| compound | system | functional | remark | result |
|---|---|---|---|---|
| isolated neutral S–Xe atom pair | zero of energy at infinitely separated atoms, lowest electronic state obtained | scalar-relativistic r2SCAN | not checked against measurements | interatomic potential at 2 Å 2.171 eV; interatomic potential at 2.2 Å 0.873 eV; interatomic potential at 2.4 Å 0.594 eV; interatomic potential at 2.6 Å 0.580 eV; interatomic potential at 2.8 Å 0.241 eV; interatomic potential at 3 Å 0.080 eV |
| isolated neutral Be–Pt atom pair | zero of energy at infinitely separated atoms, lowest electronic state obtained | scalar-relativistic CCSD(T) | not checked against measurements | interatomic potential at 0.45 Å 682.0 eV; interatomic potential at 0.5 Å 497.8 eV; interatomic potential at 0.6 Å 280.5 eV |
| isolated neutral P–K atom pair | zero of energy at infinitely separated atoms, lowest electronic state obtained | scalar-relativistic Hartree-Fock | not checked against measurements | interatomic potential at 0.15 Å 10133.9 eV; interatomic potential at 0.2 Å 5820.6 eV; interatomic potential at 0.25 Å 3681.7 eV; interatomic potential at 0.3 Å 2532.2 eV; interatomic potential at 0.35 Å 1806.7 eV; interatomic potential at 0.4 Å 1279.9 eV |
| isolated neutral Zn–Y atom pair | zero of energy at infinitely separated atoms, lowest electronic state obtained | scalar-relativistic PBE0 | not checked against measurements | interatomic potential at 2 Å 2.875 eV; interatomic potential at 2.2 Å 1.245 eV; interatomic potential at 2.4 Å 0.461 eV; interatomic potential at 2.6 Å 0.130 eV; interatomic potential at 2.8 Å -0.122 eV |
| isolated neutral Br–Tc atom pair | zero of energy at infinitely separated atoms, lowest electronic state obtained | scalar-relativistic Hartree-Fock | not checked against measurements | interatomic potential at 2.2 Å -1.883 eV |
| isolated neutral Cr–Sn atom pair | zero of energy at infinitely separated atoms, lowest electronic state obtained | scalar-relativistic CCSD(T) | not checked against measurements | interatomic potential at 2.4 Å -1.031 eV |
| isolated neutral K–Pt atom pair | zero of energy at infinitely separated atoms, lowest electronic state obtained | scalar-relativistic r2SCAN | not checked against measurements | interatomic potential at 0.7 Å 657.6 eV; interatomic potential at 0.8 Å 388.4 eV; interatomic potential at 0.9 Å 234.0 eV |
| isolated neutral O–Lu atom pair | zero of energy at infinitely separated atoms, lowest electronic state obtained | scalar-relativistic r2SCAN | not checked against measurements | interatomic potential at 1.1 Å 22.78 eV; interatomic potential at 1.2 Å 10.68 eV; interatomic potential at 1.3 Å 3.008 eV; interatomic potential at 1.4 Å -1.844 eV; interatomic potential at 1.5 Å -4.776 eV |